{"formula": "SrCu2SiS4", "sg": "I222", "xc": "HSE06 hybrid DFT", "electronic permittivity": 5.49, "refractive index": 2.34, "birefringence": 0.128, "reflectance below the gap": 0.162, "electronic polarisability [Å³ per formula unit]": 23.2}
{"formula": "BaMnF4", "sg": "Cmc21", "xc": "HSE06 hybrid DFT", "electronic permittivity": 2.29, "refractive index": 1.51, "birefringence": 0.034, "reflectance below the gap": 0.042, "electronic polarisability [Å³ per formula unit]": 6.85, "experiment": "refractive index 1.48 (at 589 nm, least principal value)"}
{"formula": "CaLaGa3O7", "sg": "Cmm2", "xc": "HSE06 hybrid DFT", "electronic permittivity": 3.28, "refractive index": 1.81, "birefringence": 0.044, "reflectance below the gap": 0.083, "electronic polarisability [Å³ per formula unit]": 17.2}
{"formula": "Hf2Pd2GaBi", "sg": "I-42d", "xc": "r2SCAN meta-GGA", "electronic permittivity": 19.7, "ionic permittivity": 4.24, "refractive index": 4.44, "birefringence": 0.023, "reflectance below the gap": 0.400, "electronic polarisability [Å³ per formula unit]": 25.6}
{"formula": "ZnGaAlTe4", "sg": "I-4", "xc": "r2SCAN and r2SCAN+rVV10", "electronic permittivity": 8.27, "ionic permittivity": 2.46, "refractive index": 2.88, "birefringence": 0.016, "reflectance below the gap": 0.234, "electronic polarisability [Å³ per formula unit]": 35.8}
{"formula": "Ag2ZnCoF6", "sg": "P21/c", "xc": "HSE06 hybrid DFT", "electronic permittivity": 2.68, "refractive index": 1.64, "birefringence": 0.006, "reflectance below the gap": 0.059, "electronic polarisability [Å³ per formula unit]": 10.7}
{"formula": "Ca5SnTe6", "sg": "C2/m", "xc": "r2SCAN and r2SCAN+rVV10", "electronic permittivity": 7.24, "ionic permittivity": 9.53, "refractive index": 2.69, "birefringence": 0.009, "reflectance below the gap": 0.210, "electronic polarisability [Å³ per formula unit]": 62.2}
{"formula": "Ag2SiSe3", "sg": "Cc", "xc": "HSE06 hybrid DFT", "electronic permittivity": 7.14, "refractive index": 2.67, "birefringence": 0.252, "reflectance below the gap": 0.207, "electronic polarisability [Å³ per formula unit]": 22.2}
{"formula": "BaTeS3", "sg": "Pnma", "xc": "HSE06 hybrid DFT", "electronic permittivity": 5.60, "refractive index": 2.37, "birefringence": 0.079, "reflectance below the gap": 0.165, "electronic polarisability [Å³ per formula unit]": 20.4}
{"formula": "BaZn2O3", "sg": "Immm", "xc": "HSE06 hybrid DFT", "electronic permittivity": 4.08, "refractive index": 2.02, "birefringence": 0.004, "reflectance below the gap": 0.114, "electronic polarisability [Å³ per formula unit]": 9.63}
{"formula": "La3AlO6", "sg": "Cmc21", "xc": "r2SCAN meta-GGA", "electronic permittivity": 3.89, "ionic permittivity": 13.4, "refractive index": 1.97, "birefringence": 0.018, "reflectance below the gap": 0.107, "electronic polarisability [Å³ per formula unit]": 18.2}
{"formula": "Ba3As4", "sg": "Fdd2", "xc": "r2SCAN and r2SCAN+rVV10", "electronic permittivity": 9.21, "ionic permittivity": 7.03, "refractive index": 3.04, "birefringence": 0.441, "reflectance below the gap": 0.254, "electronic polarisability [Å³ per formula unit]": 40.0}
{"formula": "HfZr3O8", "sg": "I-42m", "xc": "r2SCAN meta-GGA", "electronic permittivity": 4.99, "ionic permittivity": 58.6, "refractive index": 2.23, "birefringence": 0.126, "reflectance below the gap": 0.145, "electronic polarisability [Å³ per formula unit]": 18.4}
{"formula": "RbFe(SeO3)(SeO4)", "sg": "R-3m", "xc": "HSE06 hybrid DFT", "electronic permittivity": 3.10, "refractive index": 1.76, "birefringence": 0.234, "reflectance below the gap": 0.076, "electronic polarisability [Å³ per formula unit]": 17.2}
{"formula": "ε-Ag2V4O11", "sg": "C2/m", "xc": "r2SCAN meta-GGA", "electronic permittivity": 6.47, "ionic permittivity": 27.3, "refractive index": 2.54, "birefringence": 0.252, "reflectance below the gap": 0.190, "electronic polarisability [Å³ per formula unit]": 31.4}
{"formula": "2H-BaNiO3", "sg": "P63/mmc", "xc": "HSE06 hybrid DFT", "electronic permittivity": 5.26, "refractive index": 2.29, "birefringence": 0.725, "reflectance below the gap": 0.154, "electronic polarisability [Å³ per formula unit]": 9.25}
{"formula": "ZrSeS", "sg": "P3m1", "xc": "r2SCAN and r2SCAN+rVV10", "electronic permittivity": 9.52, "ionic permittivity": 23.8, "refractive index": 3.08, "birefringence": 1.011, "reflectance below the gap": 0.261, "electronic polarisability [Å³ per formula unit]": 12.8}
{"formula": "MgBe2P2", "sg": "P-3m1", "xc": "HSE06 hybrid DFT", "electronic permittivity": 8.55, "refractive index": 2.92, "birefringence": 0.037, "reflectance below the gap": 0.240, "electronic polarisability [Å³ per formula unit]": 12.2}
{"formula": "ZrSe2S", "sg": "P21/m", "xc": "r2SCAN and r2SCAN+rVV10", "electronic permittivity": 9.06, "ionic permittivity": 3.95, "refractive index": 3.01, "birefringence": 0.903, "reflectance below the gap": 0.251, "electronic polarisability [Å³ per formula unit]": 15.8}
{"formula": "Sr2NBr", "sg": "R-3m", "xc": "r2SCAN meta-GGA", "electronic permittivity": 4.54, "ionic permittivity": 9.03, "refractive index": 2.13, "birefringence": 0.051, "reflectance below the gap": 0.130, "electronic polarisability [Å³ per formula unit]": 12.7}
{"formula": "Ba2MgSnS5", "sg": "Cmc21", "xc": "r2SCAN and r2SCAN+rVV10", "electronic permittivity": 5.48, "ionic permittivity": 6.95, "refractive index": 2.34, "birefringence": 0.084, "reflectance below the gap": 0.161, "electronic polarisability [Å³ per formula unit]": 33.3}
{"formula": "BaP3", "sg": "C2/m", "xc": "r2SCAN and r2SCAN+rVV10", "electronic permittivity": 8.86, "ionic permittivity": 5.11, "refractive index": 2.98, "birefringence": 0.315, "reflectance below the gap": 0.247, "electronic polarisability [Å³ per formula unit]": 17.0}
{"formula": "La3Zn3Ge2SbO14", "sg": "P321", "xc": "HSE06 hybrid DFT", "electronic permittivity": 3.52, "refractive index": 1.88, "birefringence": 0.014, "reflectance below the gap": 0.093, "electronic polarisability [Å³ per formula unit]": 34.3}
{"formula": "Hg2PO3F", "sg": "Ibam", "xc": "r2SCAN meta-GGA", "electronic permittivity": 3.62, "ionic permittivity": 5.72, "refractive index": 1.90, "birefringence": 0.381, "reflectance below the gap": 0.097, "electronic polarisability [Å³ per formula unit]": 13.9}